Simulation summary

Chevrel-phase Mo6NaSe8 | DFT (PBEsol) | net magnetization: 0.00 μB per atom